DFT results

Calculations on the reaction O-H* + AlMe3 → O-AlMe2* + CH4 (AlMe3 = trimethylaluminium) on TiN(111) ending in a complete oxygen layer at the would-be nitrogen sites, with every third O atom bonded to H (0.93 nm² surface unit cell, gas-phase pressure of 10 Pa) with transition-state theory on r2SCAN+rVV10 (remark: this method missed its lab check on sticking probabilities) yield a log10 of the net rate per site in s⁻¹, ignoring competing reactions (150 °C) of 4.5, a log10 of the net rate per site in s⁻¹, ignoring competing reactions (250 °C) of 4.4, a log10 of the net rate per site in s⁻¹, ignoring competing reactions (350 °C) of 4.4 and a log10 of the net rate per site in s⁻¹, ignoring competing reactions (450 °C) of 4.4.